Computed values

NbSi [Cmcm] / r²SCAN+rVV10 (remark: doubtful: it includes the strain energy of another functional's geometry) / formation enthalpy -0.61 eV/atom